Calculated properties

Calculations on cubic TiN(100) on top of monoclinic HfS$_3$(001) with r²SCAN+rVV10 yield a shortest distance across of 2.65 Å and an interface dipole of -2.39 eV.

With r²SCAN+rVV10, we obtain for cubic CoSi$_2$(111) on top of rhombohedral CaCO$_3$(0001) a shortest distance across of 1.82 Å and an interface dipole of 1.65 eV.

With r²SCAN+rVV10, we obtain for cubic NbN(100) on top of rhombohedral KLaO$_2$(0001) a shortest distance across of 2.96 Å and an interface dipole of 1.45 eV.

With r²SCAN+rVV10, we obtain for hexagonal Dy(0001) on top of rhombohedral AlF$_3$(0001) a shortest distance across of 2.23 Å and an interface dipole of -2.85 eV.

With r²SCAN+rVV10, we obtain for cubic RuAl(100) on top of monoclinic Ga$_4$GeO$_8$(20-1) a shortest distance across of 2.09 Å and an interface dipole of -2.61 eV.

Calculations on P42/mnm IrO2(101) on P42/mnm MgF2(101), fit 2 with r²SCAN+rVV10 yield a shortest distance across of 2.03 Å and an interface dipole of 0.174 eV.

With r²SCAN+rVV10, we obtain for C2/m Ni3Sn4(20-1) on P63/mmc Sc2O2S(0001) a shortest distance across of 2.13 Å and an interface dipole of 0.699 eV.

With r²SCAN+rVV10, we obtain for trigonal HfTe$_2$(0001) on top of rhombohedral ZnTiO$_3$(0001) a shortest distance across of 2.89 Å and an interface dipole of -0.569 eV.

Calculations on P63/mmc Ti2GaC(0001) on P63/mmc MoS2(0001), fit 2 with r²SCAN+rVV10 yield a shortest distance across of 2.41 Å and an interface dipole of -0.301 eV.

With r²SCAN+rVV10, we obtain for tetragonal BaSrTi$_2$O$_6$(110) [perovskite (100)] on top of orthorhombic Ba$_3$GeO(010) a shortest distance across of 1.77 Å.

With r²SCAN+rVV10, we obtain for Fm-3m YH2(110) on P42/mnm TiO2(110) a shortest distance across of 2.24 Å and an interface dipole of -3.29 eV.

With r²SCAN+rVV10, we obtain for hexagonal Zr(0001) on top of tetragonal Si$_3$Ge(110) [diamond structure (100)] a shortest distance across of 2.56 Å and an interface dipole of -0.288 eV.